DFT results

r2SCAN+rVV10//rev-vdW-DF2 run on reaction Ti(CH3CH(CH3)O)* + H* → Ti* + CH3CH(CH3)OH* on Al-terminated Al3Ti(110) (remark: this method puts whole depositions too far uphill) finished: ΔE of reaction with adsorbates at infinite separation = 1.58 eV
RPBE//r2SCAN+rVV10 run on bare Pt(111), inhibitor layer of bis(dimethylamino)dimethylsilane (bound by SiMe2(NMe2)2 → SiC6H17N2* + ½ H2), 1.67 nm² cell (remark: r2SCAN+rVV10 missed its lab check on layers' densities and losses; another form might fill its gaps) finished: saturated surface coverage, with filling stopped when sites run out or the energy gain per further molecule is more than 1.2 eV below that of the first = 1.2 molecules per nm²
DD-PBE0 on HSE06 geometries run on m-hafnium oxide, gold dopant on a hafnium site (AuHf), charge +2, spin 1/2, about C1 symmetry, nucleus: O with 4 Hf at 2.15 to 2.24 Å, 2.52 Å from the atom with the most spin finished: isotropic part of the ¹⁷O hyperfine tensor = -5.86 MHz, ¹⁷O dipolar hyperfine coupling T (A∥ = a_iso + 2T) = -5.13 MHz, ¹⁷O CQ = -0.59 MHz, net unpaired spin inside the atomic Voronoi polyhedron = 0.027 electrons
PBEsol + non-self-consistent spin-orbit coupling on rescaled r2SCAN geometries run on PtAl (space group P213), free-standing 1.2 nm diameter [100] nanowire, 38 atoms per repeat, as Al19Pt19, 300 K, current along the wire (remark: not checked against measurements) finished: ballistic-limit conductance (chemical potential shift Δμ = -0.2 eV) = 3.18 G₀, ballistic-limit conductance (chemical potential shift Δμ = -0.1 eV) = 3.19 G₀, ballistic-limit conductance (chemical potential shift Δμ = +0.1 eV) = 3.80 G₀, ballistic-limit conductance (chemical potential shift Δμ = +0.2 eV) = 3.91 G₀
LAK on r2SCAN geometries run on amorphous oxide with a metal composition of In:Ga:Zn = 3:2:1, In atom (neighbours O at 2.04, 2.07, 2.07 and 2.08 Å; nearest metal Ga at 3.34 Å; 4.24 Å from the defect) at an O vacancy holding one H (charge 0; as H on metal; the missing O was bonded to 3 In; nearest metals In at 2.0 Å, In at 2.3 Å, In at 2.5 Å, In at 3.0 Å and In at 3.5 Å) (remark: not checked against measurements; a learned potential made the glass; it may ionize in a larger cell; the isotropic part lacks core polarization; this form is never the stable one in HSE06) finished: isotropic ¹¹⁵In HFCC = 58.0 MHz, smallest-magnitude principal value of the ¹¹⁵In hyperfine tensor = 57.6 MHz, ¹¹⁵In hyperfine coupling tensor principal component (intermediate in magnitude) = 57.7 MHz, principal ¹¹⁵In hyperfine coupling constant of greatest magnitude = 58.7 MHz
PBEsol on rescaled r2SCAN geometries run on molybdenum (Mo) (space group Im-3m), free-standing [111] NW (diameter 0.47 nm), longitudinal transport at 300 K, 3 atoms per period (remark: not checked against measurements; the relaxation wasn't fully converged; functionals differ widely on its moments) finished: Sharvin conductance = 6.98 G₀, area-normalized ballistic conductance = 3.19 ×10¹⁵ S/m², ballistic conductance per unit area relative to bulk = 2.47, conductivity ratio σ/σ_bulk assuming equal, constant relaxation times = 1.54
ωB97M-V//ωB97X-D3(BJ) run on the gas-phase dissociation InMe2Cl → InMeCl + CH3 (remark: not checked against measurements) finished: ΔE_diss(0 K) = 2.70 eV
HSE06 ΔSCF on r2SCAN geometries run on amorphous InGaZnO4 with a low mass density of 5.24 g cm⁻³, Zn atom (neighbours O at 1.87, 1.89, 2.09 and 2.12 Å; nearest metal In at 2.93 Å; 2.89 Å from the defect) at interstitial H (charge +1; as a hydroxyl; nearest metals In at 2.8 Å, Zn at 2.9 Å, In at 3.0 Å, Zn at 3.0 Å and In at 3.1 Å) (remark: not checked against measurements; a learned potential made the glass; includes a lasting rearrangement of the glass; without the cell's charged background, about 0.2 eV higher per unit of positive charge) finished: XPS chemical shift ΔEb of the Zn 2p level relative to its mean in the defect-free film = 0.12 eV
r2SCAN on r2SCAN+rVV10 geometries run on clean RuAl(110) surface, C atom (bonded to H, C and 2 Co) of intact adsorbed dicobalt hexacarbonyl tert-butylacetylene, surface coverage 1.00 nm⁻² (remark: at best metastable, as a reacted form is lower) finished: atoms-in-molecules (AIM) charge on C in the ground state = -0.39 e, atoms-in-molecules (AIM) charge on C with the core vacancy present and its charge counted = -1.25 e, core-hole-induced increase in the adsorbate's Bader electron count (overestimates CT) = 0.88
RPBE//r2SCAN+rVV10 run on otherwise bare Si(001)-(2×1), reaction Ga(CH3)2* → GaCH3* + CH3* (decomposition of an adsorbed fragment; the group's CH3 moves to a surface Si atom that is three or more bonds from its site, and its Ga atom bonds to a surface Si atom that is two bonds from its site) at the two atoms of one dimer (Si-Ga(CH3)2 and Si-CH3), cell cross-section 2.36 nm² parallel to the surface (remark: not checked against measurements) finished: ΔEr (product at best site found) = -1.19 eV
ωB97M-V//ωB97X-D3(BJ) run on gaseous IrCp(C2H4)2, name: (cyclopentadienyl)bis(ethylene)iridium (remark: the ion is at best metastable) finished: C 2p component of the MO hosting the attached electron after geometry relaxation of the anion = 48 %, Ir 5d component of the MO hosting the attached electron after geometry relaxation of the anion = 40 %, portion of the geometry-optimised anion's extra-electron orbital falling outside the shells occupied in the free atoms = 5 %, rms radius of the added electron's orbital at the anion equilibrium geometry = 2.2 Å
rev-vdW-DF2 run on zirconium diiodide (ZrI2) (space group Pmn21) finished: phonon cutoff frequency ν_max, excluding LO–TO splitting = 226 cm⁻¹, zero-point energy = 0.022 eV atom⁻¹, molar vibrational entropy at 298 K (per mole of formula units) = 124.5 J/(mol K)
r2SCAN+rVV10 run on Pca2_1 ZrO2 (011) slab in vacuum (8 cation layers), polar axis along c, each face with 3 extra O in peroxide form per 38 Å² surface cell (remark: not checked against measurements) finished: average M–O_3c bond length on the positive polar face = 2.09 Å, average Bader charge on O atoms bonded to 3 cations at the positively polarized surface = -1.29 e, mean bond length of peroxide O bound to 1 cation (at the polarization's positive face) = 2.02 Å, mean Bader charge of peroxide O bound to 1 cation (at the polarization's positive face) = -0.54 e, mean bond length of peroxide O bound to 2 cations (at the polarization's positive face) = 2.29 Å, mean Bader charge of peroxide O bound to 2 cations (at the polarization's positive face) = -0.57 e
RPBE//r2SCAN+rVV10 run on otherwise bare Ge(001)-(2×1), reaction SiH3* → SiH2* + H* (decomposition of an adsorbed fragment; the group's H moves to a surface Ge atom that is bonded to its site, and its Si atom bonds to a surface Ge atom that is bonded to its site) at neighbouring atoms of two dimers in one row (Ge-SiH3 and Ge-H), cell cross-section 2.56 nm² parallel to the surface (remark: not checked against measurements; a state with two lone dangling bonds may have a lower, spin-polarized form) finished: reaction energy ΔE = 0.50 eV
rev-vdW-DF2 run on HCHO adsorbed at the (011) face of PtSi with Si termination (axis convention b < a < c) (remark: this method missed its lab check on binding energies) finished: harmonic Gibbs free energy of adsorption at 10 Pa and 200 °C = -0.68 eV, harmonic Gibbs free energy of adsorption at 10 Pa and 300 °C = -0.42 eV, harmonic Gibbs free energy of adsorption at 10 Pa and 400 °C = -0.16 eV
harmonic transition-state theory on rev-vdW-DF2 run on formation of cyclo[CH2CH2CHCHCH]* and H* from cyclo[CH2CH2CH2CHCH]* on the Sc/Si-terminated ScSi(010) slab (bulk axes c < a < b) (remark: this method missed its lab check on barriers; the program warned about an electronic state) finished: log10 of the rate constant of the forward reaction in s⁻¹ at 200 °C = 7.3, log10 of the rate constant of the forward reaction in s⁻¹ at 300 °C = 8.3, log10 of the rate constant of the forward reaction in s⁻¹ at 400 °C = 9.0, log10 of the backward rate constant in site⁻¹ s⁻¹ at 300 °C and unit coverages = 4.6, log10 of the reactive sticking coefficient at 300 °C = -1.4